Task: estimate the DFT (PBEsol) result for wz-Al$_{0.67}$Sc$_{0.33}$N with a cation-site Y concentration of 8.33% ((0001) film at -3% biaxial strain, one quasi-random Al28Sc16Y4N48 cell) (remark: not checked against measurements).
Answer: static permittivity perpendicular to c (at fixed strain) 10.55 and static permittivity along c (at fixed strain) 13.20

Task: estimate the DFT (LDA) result for Mg-doped wurtzite ZnO with Mg on 25% of cation sites, confined to alternate (0001) planes (stress-free, Zn36Mg12O48 cell) (remark: not checked against measurements).
Answer: static permittivity perpendicular to c (at fixed strain) 8.04 and static permittivity along c (at fixed strain) 8.74

Task: estimate the DFT (PBEsol) result for wurtzite AlN with Hf on 6.25% of the cation sites and compensating vacancies on 2.08% of the cation sites (stress-free, one quasi-random Al44Hf3N48 cell).
Answer: static permittivity perpendicular to c (at fixed strain) 8.79 and static permittivity along c (at fixed strain) 10.75

Task: estimate the hybrid DFT (HSE06) result for w-AlN with 50% Sc on the cation sublattice, ordered as complete columns parallel to c (stress-free, Al24Sc24N48 cell).
Answer: static permittivity perpendicular to c (at fixed strain) 9.93 and static permittivity along c (at fixed strain) 16.01

Task: estimate the r2SCAN+rVV10 result for wz-AlN with a cation-site In concentration of 16.7% ((0001) film at +1% biaxial strain, one quasi-random Al40In8N48 cell) (remark: not checked against measurements).
Answer: static permittivity perpendicular to c (at fixed strain) 8.60 and static permittivity along c (at fixed strain) 9.98

Q: What does hybrid DFT (HSE06) give for GaN (wurtzite), Ca content 16.7% and Hf content 16.7% of cation sites (stress-free, one quasi-random Ga32Ca8Hf8N48 cell) (remark: not checked against measurements)?
A: The static permittivity perpendicular to c (at fixed strain) is 10.65 and the static permittivity along c (at fixed strain) is 13.61.

Task: estimate the r2SCAN+rVV10 result for AlN (wurtzite), Mg content 16.7% and Ta content 8.33% of cation sites (stress-free, one quasi-random Al36Mg8Ta4N48 cell).
Answer: static permittivity perpendicular to c (at fixed strain) 8.48 and static permittivity along c (at fixed strain) 10.33

Q: What does hybrid DFT (HSE06) give for AlN (wurtzite), Zn content 25% and V content 12.5% of cation sites (stress-free, one quasi-random Al30Zn12V6N48 cell)?
A: The static permittivity perpendicular to c (at fixed strain) is 10.66 and the static permittivity along c (at fixed strain) is 13.13.